Calculated properties

At the PBEsol+U+V (U and V by linear response) level, Cu2InCrS4 [Cm] (element: Cr) shows a largest atomic magnetic moment from PBEsol+U+V of 3.30 Bohr magnetons. According to PBEsol+U+V (U and V by linear response), tetragonal LiMnAs [P4/nmm] (element: Mn) has a largest atomic magnetic moment from PBEsol+U+V of 4.31 Bohr magnetons. At the PBEsol+U+V (U and V by linear response) level, SrCrO3 [P4/mmm] (element: Cr) shows a largest atomic magnetic moment from PBEsol+U+V of 1.70 Bohr magnetons.